First-principles data

| Crystal | Space group | Functional | Result |
|---|---|---|---|
| CuHgCr<sub>4</sub>S<sub>8</sub> | #216 | r²SCAN | real part of the dielectric function at 633 nm 11; Im(ε) at 633 nm 6.3 |
| Nb2V3Mo6 | C2/m | r²SCAN | average volume per atom 15 Å^3/atom |
| Pd<sub>2</sub>PtAu | #166 | r²SCAN | main component V<sub>zz</sub> of the EFG tensor at Pd -2.03 ×10²¹ V/m²; asymmetry parameter of the electric field gradient at Pd 0.00; Pd NQCC (absolute value) 32.5 MHz; highest Pd NQR frequency 9.74 MHz |
| Sr2FeTeO6 | P-1 | r²SCAN+U | average atomic basin volume of strontium from Bader analysis 16.0 Å3; average atomic basin volume of iron from Bader analysis 9.1 Å3; average atomic basin volume of tellurium from Bader analysis 8.2 Å3; average atomic basin volume of oxygen from Bader analysis 13.1 Å3 |
| LaMg<sub>2</sub>Pt<sub>2</sub> | #139 | r²SCAN | first-neighbor distance r(Mg–Pt) 2.70 Å; first-neighbor distance r(La–Pt) 3.22 Å |
| MnNi<sub>9</sub>Sn<sub>2</sub> | #123 | r²SCAN | magnitude of the Mn spin magnetic moment with spin-orbit coupling 3.59 Bohr magnetons; total spin moment M<sub>spin</sub> with spin–orbit coupling (SOC) 6.65 μB per formula unit |
| Sc3Rh4 | R-3 | r²SCAN | elastic tensor component C<sub>15</sub> 17.7 GPa |
| Cs<sub>5</sub>Au<sub>4</sub>At | #87 | r²SCAN | calculated energy gap 3.0 eV |
| ZnBeI<sub>4</sub> | #23 | r²SCAN+rVV10 | average Bader charge of Zn 0.82 e; average Bader charge of Be 1.62 e; average Bader charge of I -0.61 e |
| CaScBi | #139 | r²SCAN+rVV10 | real part of the dielectric function at 633 nm 9.9; Im(ε) at 633 nm 4.7 |
| HgTcF<sub>6</sub> | #12 | r²SCAN+rVV10 shifted to the HSE06 gap | direct absorption onset at α = 1 μm⁻¹ 3.67 eV; calculated excess of the optical onset over the energy gap 0.31 eV; direct absorption onset at α = 10 μm⁻¹ 4.00 eV; direct-transition absorption coefficient α(589 nm) 0.00 per μm; maximum theoretical PV efficiency for a 0.5-micrometer-thick absorber (direct absorption only) 0.7 % |
| Mn2Pt9In | P4/mmm | r²SCAN | DOS at E<sub>F</sub> with SOC 0.77 per eV per atom |